Calculated properties

Q: What does HSE06 ΔSCF on r²SCAN geometries give for a-InGaZnO (In:Ga:Zn = 1:2:1) (defect-free, quenched sample 7) (remark: such values missed their lab check; a learned potential made the glass)?
A: The shift in the average binding-energy separation (O 1s minus In 3d) with respect to crystalline In2O3 is 0.26 eV, the change in the site-averaged binding-energy spacing ΔEB(O 1s − Ga 2p) on going from crystalline β-Ga2O3 to the sample is -0.16 eV and the shift in the average binding-energy separation (O 1s minus Zn 2p) with respect to crystalline ZnO is -0.18 eV.

Q: What does rev-vdW-DF2//r²SCAN+rVV10 give for the etch step *GaF + *N + HF(g) + H2O(g) → *GaF-F + *N-H + H2O(g), where F is shared with Ga (HF splitting its H-F bond over GaF and N, with H2O as the proton's relay) on GaN(0001), with three F for every four top Ga atoms (at a site where one N atom starts bonded to Ga at 1.95, Ga at 1.97, Ga at 1.98, Ga at 1.99 Å, 1.05 nm² cell) (remark: not checked against measurements; other bonds change too; the polar slab has an unscreened field)?
A: The total binding energy of the two co-adsorbed molecules before reaction (negative if bound) is -2.81 eV.

Task: estimate the rev-vdW-DF2 result for the band of the symmetric Si-N stretch of NH bonded to two Si (mixed with the rock of CH3 bonded to Si; symmetric Si-C stretch of CH3 bonded to Si; one mode per cell) at the reacting site after the step N-H* + SiMe3Cl → N-SiMe2Cl* + CH4 on β-Si3N4(0001) surface terminated with 6.0 NH2 and 6.0 NH per nm² (1.5 nm² cell) (remark: the product may have lower forms).
Answer: d_avg of the bonds involved in the stretching mode 1.725 Å

Q: What does HISS + transition-state theory with a kT/h prefactor give for an O vacancy near the interface of amorphous Al2O3 on amorphous SiO2 (0.5 Å into the amorphous SiO2 from interface 1, total charge +2, reaction: H in the O vacancy + H on a nearby anion → the vacancy + H2) (remark: one path at one site in one model; an end point may not be fully relaxed; the products have a lower arrangement; not checked against measurements)?
A: The common logarithm of the zero-point-corrected back-reaction rate in s⁻¹ at 125 °C is 8.4 and the common logarithm of the zero-point-corrected back-reaction rate in s⁻¹ at 400 °C is 10.5.

Q: What does r²SCAN+rVV10 give for the etch step (*Si)2(*SiCl)SiCl + Cl(g) → Si-Cl-Si, with the radical bridging the two atoms whose bond has parted (Cl• breaking the Si-Si dimer bond; doped with As; As in place of a subsurface Si, two bonds from the site) on Si(100)-(2×1), with one Cl on each dimer atom (1.18 nm² cell) (remark: for very heavy doping, and the dopant's effect is uncertain by about 0.1 eV)?
A: The change in outward dipole moment per cell after the reaction step and removal of any gaseous product, relative to the surface before the step is 0.23 e Å.

Q: What does DFT-r2SCAN give for the 13 non-hydroxyl O atoms (those within 4 Å of the defect) at interstitial H (charge +1; as a hydroxyl; nearest metals Ga at 2.4 Å, Ga at 2.5 Å, Ga at 2.9 Å, In at 3.0 Å and Ga at 3.1 Å) in amorphous In-Ga-O with In:Ga = 1:5 (remark: not checked against measurements; a learned potential made the glass; includes a lasting rearrangement of the glass; without the cell's charged background, about 0.2 eV higher per unit of positive charge)?
A: The mean initial-state O 1s core-level shift (CLS) in binding energy vs. the same atoms without the defect is 0.05 eV.

Q: What does DFT-r2SCAN give for a He interstitial defect in tetragonal WSi2 in I4/mmm, tetragonal (most stable site, He next to 4 Si) (remark: rough, from a coarse k-mesh)?
A: The relaxation volume ΔV_rel is 7.3 Å³.

Task: estimate the DFT-HSE06 result for a W dopant on a Hf site paired with an Al dopant on a Hf site in baddeleyite-type HfO2 (charge -2, spin 3/2, about C1 symmetry, nucleus: Al with 6 O at 1.86 to 2.18 Å, part of the defect, 3.79 Å from the atom with the most spin) (remark: the isotropic part lacks core polarization).
Answer: ²⁷Al isotropic hyperfine coupling constant 5.99 MHz and ²⁷Al dipolar hyperfine coupling b (A∥ = a_iso + 2b) 0.49 MHz

Q: What does r²SCAN-D4/SMD//B3LYP-D4 give for the aqueous oxidation of the In-As bond of In(OH)2(H2O)-AsH2 (a cluster model of InAs) by H2O2 (6 further explicit waters, etchant at 1 mol/L, an alternative to the lowest path found, multistep oxidation) (remark: this method missed its lab check; the metal has fewer neighbors than in many solids, so may react far more easily than its film; the metal may hold too few waters; ωB97M-V's barriers on metals are below measured ones)?
A: The maximum Gibbs energy rise from the reactants or any minimum to a later transition state at 25 °C is 73.8 kJ/mol.

Q: What does r²SCAN molecular dynamics give for the recoil ejection of Ti from the surface of bare C54-TiSi2(001) (kick along the outward normal to the Ti atom, which has 2 Ti-Ti and 8 Ti-Si bonds to the surface and lies 0.07 Å below the highest atom, 1.57 nm² cell at 0 K) (remark: not checked against measurements; the free atom's calculated spin isn't the real one's; from the kinematics of one elastic head-on hit from behind, so not a sputtering threshold)?
A: The incident He ion energy Ei at which T_max reaches the recoil threshold is 24.4 eV, the incident Ne ion energy Ei at which T_max reaches the recoil threshold is 8.32 eV, the incident Ar ion energy Ei at which T_max reaches the recoil threshold is 7.00 eV, the incident Kr ion energy Ei at which T_max reaches the recoil threshold is 7.50 eV, the incident Xe ion energy Ei at which T_max reaches the recoil threshold is 8.87 eV and the threshold incident electron energy Eth for knock-on ejection is 134 keV.

Q: What does PBEsol on HSE06 geometries give for Si on Ga's site next to a vacancy of Ga in zinc-blende GaAs in F-43m (charge 0, spin 1, about C1 symmetry, nucleus: Ga with 4 As at 2.45 to 2.47 Å, 2.45 Å from the atom with the most spin) (remark: the ground state is unsure)?
A: The Voronoi atomic spin population ρ is 0.017 electrons.

Q: What does ωB97X-D3(BJ) give for gaseous Ge(hmds)2⁻ (doublet, anion of: bis(bis(trimethylsilyl)amido)germanium)?
A: The ZPVE is 12.507 eV.

Task: estimate the DFT-HSE06 result for a Zr atom (bonded to 6 O at 2.03 to 2.44 Å; 2.1 Å from the defect's centre; 4.8 Å into the amorphous Hf0.5Zr0.5O2 from the other interface) at an O vacancy (charge 0; 5.6 Å into the amorphous Hf0.5Zr0.5O2 from the interface) in a stack of amorphous Hf0.5Zr0.5O2 on amorphous SiO2 (remark: one small model of the interface; includes a wider rearrangement of the stack).
Answer: ground-state Zr partial charge from intrinsic atomic orbitals 1.29 e

Q: What does r²SCAN+rVV10 give for a short-circuited SrIrO3(001)/wurtzite GaN(0001)/SrIrO3(001) capacitor with IrO2-terminated electrodes (8 cation planes thick, cubic perovskite SrIrO3 strained to fit the film, single domain) (remark: this method missed its lab check; an electrode reconstructed; an interface reacted; sensitive to spin; includes any change in the interface's bonding)?
A: The electron barrier change ΔΦn upon polarization switching (away from the electrode minus toward it) is 0.18 eV and the effective screening length λ_eff is 0.006 Å.

Q: What does rev-vdW-DF2 give for the band of the symmetric C-H stretch of CH3 bonded to Si (3 modes per cell) at the reacting site before the step SiMe3* → SiMe2* + Me* (earlier: SiMe3(NMe2) dissociates at its bond to NMe2) on bare Al(111) (1.1 nm² cell) (remark: such values missed their lab check in r2SCAN+rVV10)?
A: The intensity-weighted band center in the harmonic approximation is 2919 cm⁻¹.

Q: What does ωB97X-D3(BJ) give for the reactant-side complex (gas-phase protolysis, TaBr5 + H2O2 → Ta(OOH)Br4 + HBr) (singlet)?
A: The distance between the H and Br atoms that become bonded in the reaction is 2.39 Å and the bond order (Mayer) of the H–Br bond formed on going from reactants to products is 0.07.